DFT (r2SCAN) gives La2RhIr in P21/m a lightness (L*) of 81, a CIELAB a* of -2, a yellowness (b*) of 2 and a C* value in CIELAB color space of 3.